Computed values

Formula & Space group & Functional & Result \\
\hline
RbTaB2O6 & Cm & GGA-PBE & enthalpy of formation -2.58 eV atom⁻¹ \\
Ag2SiP2 & I-42d & r2SCAN+rVV10 & enthalpy of formation -0.11 eV atom⁻¹ \\
Na2Bi2Fe3F17 & P-1 & HSE & theoretical band gap 3.99 eV \\
Pd2CuAuBe & P4/nmm & r²SCAN & mean atomic volume 13.2 Å3/atom \\